Calculated properties

wurtzite indium(III) antimonide [No. 186], -1.2% uniaxial strain along [0001] by HSE06 => computed smallest direct gap 0.418 eV, energy relative to the unstrained cell 1.340 meV/atom, uniaxial stress, positive in tension -1.010 GPa [experiment: unstrained InSb (sphalerite, F-43m): band gap = 0.18 eV (at Γ)]
Ni3Al (trinickel aluminide) [No. 65] by MS-B86bl (remark: doubtful) => mean Fermi velocity 2.514 10⁵ m/s